When LaPS (space group No. 11) is calculated with r2SCAN+rVV10, the V/N is 23 Å³ per atom.

We ran HSE06 on AlBN2 (space group Pna21) and found that its V/N is 8 Å³ per atom.

We ran rev-vdW-DF2 on Tl2BiSbTe4 (space group No. 166) and found that its D_calc is 7.51 g/cm³ and its formation energy ΔEcp relative to the most competing phases is 3 meV atom⁻¹.

When LuAl(BO3)2 (space group No. 148) is calculated with PBE, the D_calc is 5.44 g/cm³, the formation energy ΔEcp relative to the most competing phases is 11 meV atom⁻¹ and the cohesive energy per atom is 6.76 eV/atom.

We ran r2SCAN on SrMgAl (space group No. 44) and found that its V/N is 29 Å³ per atom.

When ZnRhF7 (space group No. 74) is calculated with PBE, the formation energy is -1.7 eV/atom.

We ran r2SCAN+U on ZnCoTe2O6 (space group P21) and found that its D_calc is 5.41 g/cm³.

We ran r2SCAN+U on Cr2O3F (space group No. 38) and found that its net magnetization is 0.8 μB per atom.

We ran r2SCAN+rVV10 on HgAuTeI (space group No. 24) and found that its formation energy is -0.1 eV/atom.

We ran r2SCAN on GdPdAs (space group R3m) and found that its D_calc is 8.97 g/cm³, its formation energy ΔEcp relative to the most competing phases is 61 meV atom⁻¹, its cohesive energy per atom is 4.87 eV/atom and its total DOS at the Fermi energy is 0.11 per eV per atom.

When NbMoO5 (space group P-1) is calculated with r2SCAN, the V/N is 14 Å³ per atom.

We ran r2SCAN+rVV10 on PbMgF6 (space group No. 148) and found that its formation energy is -2.8 eV/atom.